Calculated properties

* Ni4Mg3In5 (space group P-43m): HISS atomic volume 19.0 A^3/atom